Calculated properties

Within HSE06-D3(BJ)//r2SCAN+rVV10, the reaction O-H* + SiCl4 + pyridine → O-SiCl3* + pyridine·HCl (first ligand exchange) on α-cristobalite SiO2(101) surface with 4.9 single silanol groups/nm² (simulation cell of area 1.63 nm²) is found to have a theoretical gap of the thin slab with its surface states (before the step) of 7.75 eV, a highest occupied level of the slab (before the step, relative to vacuum) of -9.19 eV, a lowest unoccupied level of the slab (before the step, relative to vacuum) of -1.44 eV, a theoretical gap of the thin slab with its surface states (after the step, with any gaseous product gone) of 7.54 eV, a highest occupied level of the slab (after the step, with any gaseous product gone, relative to vacuum) of -9.03 eV and a lowest unoccupied level of the slab (after the step, with any gaseous product gone, relative to vacuum) of -1.49 eV. The etch step (*N)2Si(OH)2 + H2O(g) + H2O(g) → (*N)Si(OH)3 + *NH + H2O(g) (H2O breaking the Si-N back bond, with a second H2O as the proton's relay; once the site has reacted with 1 H2O) on β-Si3N4(10-10) with NH2 and NH coverages of 4.5 and 4.5 nm⁻² (in-plane cell area of 1.32 nm²) was studied in HSE06-D3(BJ)//r2SCAN+rVV10, where its theoretical gap of the thin slab with its surface states (before the step) equals 4.92 eV, its highest occupied level of the slab (before the step, relative to vacuum) equals -5.86 eV, its lowest unoccupied level of the slab (before the step, relative to vacuum) equals -0.94 eV, its theoretical gap of the thin slab with its surface states (at the transition state) equals 4.58 eV, its theoretical gap of the thin slab with its surface states (after the step, with any gaseous product gone) equals 4.75 eV and its highest occupied level of the slab (after the step, with any gaseous product gone, relative to vacuum) equals -5.63 eV. The etch step *Zr + *OH + HF(g) + H2O(g) → *Zr-F + H2O(g) + H2O(g) (HF turning OH into H2O, with H2O as the proton's relay) on hydroxylated monoclinic ZrO2(-111) with terminal OH at 2.3, bridging OH at 2.3 and H2O at 2.3 per nm² (in-plane cell area of 1.33 nm²) was studied in HSE06-D3(BJ)//r2SCAN+rVV10, where its theoretical gap of the thin slab with its surface states (before the step) equals 5.58 eV, its highest occupied level of the slab (before the step, relative to vacuum) equals -7.37 eV, its lowest unoccupied level of the slab (before the step, relative to vacuum) equals -1.79 eV, its theoretical gap of the thin slab with its surface states (after the step, with any gaseous product gone) equals 5.54 eV, its highest occupied level of the slab (after the step, with any gaseous product gone, relative to vacuum) equals -7.37 eV and its lowest unoccupied level of the slab (after the step, with any gaseous product gone, relative to vacuum) equals -1.83 eV. Within r2SCAN+rVV10, the etch step (*Si)3Si(CH3) + HF(g) → (*Si)2SiF(CH3) + *SiH (HF breaking the Si-Si back bond) on (111) surface of silicon with every outermost atom terminated by a single hydrogen atom (in-plane cell area of 1.15 nm²) (remark: its k-points omit Γ, so the gap may be too wide) is found to have a theoretical gap of the thin slab with its surface states (before the step) of 1.43 eV, a theoretical gap of the thin slab with its surface states (at the transition state) of 1.41 eV and a theoretical gap of the thin slab with its surface states (with the products adsorbed) of 1.41 eV. The etch step (*Ge)(*GeH)2GeF + F2(g) → (*Ge)(*GeH)GeF2 + *GeHF (F2 breaking the Ge-Ge chain bond) on Ge(110), with one H on each top Ge atom (1.36 nm² cell) was studied in HSE06-D3(BJ)//r2SCAN+rVV10 (remark: its k-points omit Γ, so the gap may be too wide; the molecule's second half may instead land elsewhere or escape), where its theoretical gap of the thin slab with its surface states (with the products adsorbed) equals 2.42 eV. The etch step Cl2(g) → 2 Cl (each on 1 Cu), with the surface's Cu-Cu formed, and Cu-Cu and Cu-Cu parted (Cl2 breaking its Cl-Cl bond) on (111) face of Cu2O with no preadsorbed species (in-plane cell area of 1.24 nm²) was studied in HSE06-D3(BJ)//r2SCAN+rVV10 (remark: its electronic state is in doubt; the surface is metastable, as it has a lower form), where its theoretical gap of the thin slab with its surface states (with the products adsorbed) equals 0.69 eV. Within HSE06-D3(BJ)//r2SCAN+rVV10, the etch step F2(g) → F (on a further Si) + F (on the site's own Si), with the surface's Ge-Si and Si-Ge parted (the first reaction of F2 near the Si-Si back bond of (*Ge)(*Si)SiF2; once the site has reacted with 1 F2) on fluorine-passivated Si0.5Ge0.5(100)-2×1 surface with a single F bonded to every dimer atom (at a site with one Si that starts bonded to F at 1.59, F at 1.59, Si at 2.34 and Ge at 2.38 Å, 1.22 nm² cell) (remark: its k-points omit Γ, so the gap may be too wide; one random arrangement of the alloy) is found to have a theoretical gap of the thin slab with its surface states (before the step) of 1.90 eV, a highest occupied level of the slab (before the step, relative to vacuum) of -7.40 eV, a lowest unoccupied level of the slab (before the step, relative to vacuum) of -5.50 eV and a theoretical gap of the thin slab with its surface states (with the products adsorbed) of 1.72 eV. Within r2SCAN+rVV10, the etch step CH2F2(g) → CH2F (on 1 La and 1 O) + F (on 3 La), with the surface's La-O formed (CH2F2 breaking its C-F bond) on bare hexagonal La2O3(0001) (in-plane cell area of 1.20 nm²) is found to have a theoretical gap of the thin slab with its surface states (before the step) of 4.46 eV, a theoretical gap of the thin slab with its surface states (at the transition state) of 2.85 eV and a theoretical gap of the thin slab with its surface states (with the products adsorbed) of 4.26 eV. Within HSE06-D3(BJ)//r2SCAN+rVV10, the reaction C2H5* + H* → C2H6(g) (recombinative desorption) at two top atoms that face each other across a trough (Ga-C2H5 and P-H) on otherwise clean GaP(110) (1.25 nm² cell) (remark: its k-points omit Γ, so the gap may be too wide) is found to have a theoretical gap of the thin slab with its surface states (before the step) of 2.23 eV, a highest occupied level of the slab (before the step, relative to vacuum) of -5.80 eV, a lowest unoccupied level of the slab (before the step, relative to vacuum) of -3.57 eV, a theoretical gap of the thin slab with its surface states (at the transition state) of 2.25 eV, a theoretical gap of the thin slab with its surface states (after the step, with any gaseous product gone) of 2.34 eV and a highest occupied level of the slab (after the step, with any gaseous product gone, relative to vacuum) of -6.03 eV.